{"compound": "PbAu2F8(01-1) surface", "space_group": "P-1", "method": "r2SCAN+rVV10", "E_vac − E_VBM [eV]": 9.16}